Compound	Theory	Remark	Al-I bond length in the transition state (breaking bond) [Å]	Modulus of the imaginary harmonic frequency of the transition structure on a rigid slab [1/cm]	net Bader charge of the adsorbate at the transition state [e]	ZPE correction to the forward barrier [eV]
surface reaction Al(CH₂CHCH₂)I₂_ads → Al(CH₂CHCH₂)I_ads + I_ads on IrAl(110), Al/Ir termination	rev-vdW-DF2	-	3.59	28	0.25	0.00
surface reaction AlI₃_ads → AlI₂_ads + I_ads on CoAl(110), Al/Co termination	rev-vdW-DF2	it probably has a faster way to split	3.51	18	0.02	-0.01